DFT results

- InGaZnO4 in the amorphous state, Zn atom (bonded to 4 O; 3.93 Å from the defect) at interstitial H (charge -1; as H on metal; nearest metals Ga at 1.6 Å, Zn at 2.9 Å, Ga at 3.2 Å, In at 3.2 Å and Ga at 3.3 Å): r²SCAN (remark: such values missed their lab check; a learned potential made the glass; usually not the lowest form at this charge) C_Q (e²qQ/h) of ⁶⁷Zn 15.9 MHz, EFG tensor asymmetry 0.49
- zinc-blende SiC (3C, F-43m) containing 7.6×10²⁰ Te atoms/cm³ in place of 1.56% of the C atoms, periodically repeated neutral dopants, lattice constants fixed at the undoped r2SCAN values, no SOC: r²SCAN (remark: not checked against measurements; the Fermi level is uncertain) electron Fermi energy referenced to the conduction band edge 0.516 eV
- reaction Mo((CH3)3CN)(N(CH3)2)2* → Mo(N(CH3)2)2* + (CH3)3CN* on Mo/N-terminated β-Mo2N(001): harmonic transition-state theory on RPBE//rev-vdW-DF2 (remark: the program warned about an electronic state; the barrier may be too low, as DFT didn't follow the whole path) log10 of the forward rate constant in s⁻¹ at 200 °C 4.4, log10 of the forward rate constant in s⁻¹ at 300 °C 5.9, log10 of the forward rate constant in s⁻¹ at 400 °C 6.9, log10 of the reverse rate coefficient in s⁻¹ per surface site at 300 °C, for unit coverages of the reacting species 3.1
- polar orthorhombic (Pca21) HfO2 with Ca on 3.12% of the cation sites and compensating vacancies on 1.56% of the O sites, single-domain (111) epitaxial film at +1% in-plane biaxial strain, single Hf31CaO63 SQS, 1 ∥ long axis, 3 ∥ polarization defined relative to the fluorite phase: DFT-LDA (remark: not checked against measurements) out-of-plane d33,f of a substrate-clamped film -0.81 pm/V